Computed values

r²SCAN run on Sn2Cd2SeTe3 [Cmmm, #65] finished: density of states within about 0.2 eV of the Fermi level = 0.203 states/eV per atom
PBEsol0 run on In4TeSeS2 [P1, #1], ordered Cm structure with 50% unlike-atom pairs finished: calculated band gap = 1.97 eV